Calculations on the (100) Gd3GaO surface (Pm-3m) with r2SCAN (remark: on the Gd2O side of (100), with the saddle 0.20 eV below the gas) yield an Ea(H2(g) dissociative adsorption, r2SCAN) of 0 eV.

Calculations on the (102) Hg3BeS4 surface (I-42m) with r2SCAN (remark: on (102), next to Hg and S) yield an Ea(H2(g) dissociative adsorption, r2SCAN) of 0.876 eV, a r2SCAN transition-state energy for H2 dissociation of 0.88 eV and a dissociative chemisorption energy of H2 with fragments on neighbouring sites at the r²SCAN level of 0.04 eV.

Calculations on the (001) ZrVGe surface (I4/mmm) with r2SCAN (remark: on (001), with the saddle 0.09 eV below the gas) yield an Ea(H2(g) dissociative adsorption, r2SCAN) of 0 eV.

Calculations on the (01-18) surface of Er4Sb3Se (R-3m) with r2SCAN (remark: on (01−18), next to Er) yield an Ea(H2(g) dissociative adsorption, r2SCAN) of 0.902 eV, a H2 dissociation barrier relative to the adsorbed molecule at the r2SCAN level of 1.13 eV, a r2SCAN transition-state energy for H2 dissociation of 0.90 eV and a dissociative chemisorption energy of H2 with fragments on neighbouring sites at the r²SCAN level of 0.20 eV.

Calculations on the (21-3) MgAg3Al surface (P21/c) with r2SCAN (remark: on (21−3), next to Ag and Mg) yield an Ea(H2(g) dissociative adsorption, r2SCAN) of 0.851 eV, a dissociative chemisorption energy of H2 with fragments on neighbouring sites at the r²SCAN level of 0.13 eV and a r2SCAN transition-state energy for H2 dissociation of 0.85 eV.

With the study of a molecule's splitting in DFT (r2SCAN, on a path from the gas that only a learned potential relaxed), we obtain for the (11-20) RhCu6 surface (R-3m) (remark: on (11−20)) an Ea(H2(g) dissociative adsorption, r2SCAN) of 0 eV.

With r2SCAN, we obtain for the (112) surface of Mn2AlSi (I4/mmm) (remark: on (112), nearest to Mn) an Ea(H2(g) dissociative adsorption, r2SCAN) of 0.026 eV.

Calculations on the (10-10) Fe6Ge2B surface (P-62m) with the study of a molecule's splitting in DFT (r2SCAN, on a path from the gas that only a learned potential relaxed) (remark: on (10−10)) yield an Ea(H2(g) dissociative adsorption, r2SCAN) of 0 eV.